Calculated properties

According to HSE06, Pb2SnF8 in C2/m has a volumetric mass density of 6.015 g/cm^3, an average nearest-neighbor distance of 2.108 Å, a length of lattice vector a of 10.57 Å, a b-axis lattice constant of 7.750 Å, a cell parameter along the c axis of 4.870 Å and an interaxial angle β in the conventional cell of 108.5 °.
At the HSE06 level, TiCoGe2Si2 in R3m shows a mean density of states in a window of roughly ±0.2 eV centred on EF of 0.245 states/eV per atom.
At the PBEsol level, InAl3P3As in Pmm2 shows a lowest zone-centre optic mode frequency (negative when imaginary) of 69.93 cm-1, a mean clamped-ion dielectric constant of 9.197 and a direction-averaged n(0) of 3.033.
According to PBEsol on HSE06 bands + spin-orbit coupling, Be3ZnSe4 in P-43m (+1% biaxial strain in the (110) plane) has a mean mobility of electrons over crystal directions at 300 K of 181.5 cm²/Vs, a μn (∥ strain plane, avg., 300 K) of 192.3 cm²/Vs, an electron mobility perpendicular to the strained plane at 300 K of 159.9 cm²/Vs, a p-type carrier mobility at 300 K (orientational average) of 130.8 cm²/Vs, an average hole drift mobility in the plane of strain at 300 K of 88.91 cm²/Vs and an out-of-plane hole mobility at 300 K (normal to the strain plane) of 214.5 cm²/Vs.
According to r2SCAN, lead disulfide (PbS2) in I4/mcm (in the PbSe2 lattice) (remark: without LO-TO splitting) has a highest optical phonon frequency at Γ of 464 cm-1.
According to MACE-MPA-0+D3(BJ) (machine-learned potential), Ba3Sr3Te2Se4 in C2 (remark: without LO-TO splitting) has a highest optical phonon frequency at Γ of 140 cm-1.
At the PET-MAD-S 1.6 (machine-learned potential) level, Pb4ZnS2Te3 in R3m shows a volume of 38 Å^3/atom.
At the vdW-DF-C09 level, BaAu2Ga2 in I4/mmm shows a volume of 23 Å^3/atom.
At the HSEsol level, Mg3CdSSeTe2 in Cm (P = 2 GPa) shows a theoretical Eg (direct) of 2.359 eV.
According to r2SCAN, Ta3NbAs2P2 in Cm has a formation energy per atom of -0.9 eV per atom.
At the r2SCAN level, RbVOBr3Cl in P1 shows a bulk modulus of 10 GPa.
At the LDA (VWN) level, VNb in Cmmm (in the TaNb lattice) shows a mean density of states in a window of roughly ±0.2 eV centred on EF of 2.006 states/eV per atom and an average electron speed at the Fermi level of 3.499 10⁵ m/s.
According to MACE-MPA-0 (machine-learned potential), YZrSnC in P63mc has an elastic constant C44 of 48.22 GPa, a ν_VRH of 0.235, a longitudinal wave velocity of the polycrystalline aggregate of 4.810 km/s, a transverse sound velocity vt of the polycrystalline aggregate of 2.830 km/s and a Debye characteristic temperature from elastic data of 344.8 K.
At the r2SCAN+rVV10 level, Rb2MnF5Br in I4mm shows a volume of 18 Å^3/atom.
According to r2SCAN+rVV10, Mg4HgS2Se3 in R3m has a hole effective mass (harmonic mean over directions) of 0.379 m_e.
According to r2SCAN+D3(BJ), K3NaS4O10 in Pm (remark: without LO-TO splitting) has a highest optical phonon frequency at Γ of 1198 cm-1.
At the PBEsol level, Mn7S3Te4 in Imm2 (remark: not the ground state) shows a longitudinal wave velocity of the polycrystalline aggregate of 3.209 km/s, a transverse sound velocity vt of the polycrystalline aggregate of 1.589 km/s and a Debye characteristic temperature from elastic data of 180.6 K.
According to PBEsol, Na3AlP2 in Ibam has a formation energy per atom of -0.5 eV per atom.
According to PBEsol, cubic CsCdCl3 in Pm-3m (remark: without LO-TO splitting) has a highest optical phonon frequency at Γ of 234 cm-1.
According to r2SCAN, Mg2AgInTe4 in I-42m has a lowest zone-centre optic mode frequency (negative when imaginary) of 40.17 cm-1, a direction-averaged lattice contribution to the thermal conductivity at 300 K of 2.980 W/m·K, a κph(300 K) perpendicular to the c axis of 3.046 W/m·K, a c-axis phonon thermal conductivity κph at T = 300 K of 2.849 W/m·K and a Tr(κL)/3 at 300 K with zero isotopic mass variance of 3.017 W/m·K.
At the PET-OMAD-S (machine-learned potential) level, BeGa2SiN4 in I-42m shows a formation energy per atom of -0.9 eV per atom.
According to PBEsol, LiC2HO2 in P-1 (+3% [100] uniaxial strain, lateral dimensions fixed) has a lowest zone-centre optic mode frequency (negative when imaginary) of 102.6 cm-1, a mean clamped-ion dielectric constant of 2.730 and a direction-averaged n(0) of 1.652.
At the HSE06+D3(BJ) level, WNbS4 in P-6m2 shows a theoretical bandgap energy of 0.0 eV.
At the PET-OMAD-S (machine-learned potential) level, HgCd3Te4 in I-42m shows a volume of 34 Å^3/atom.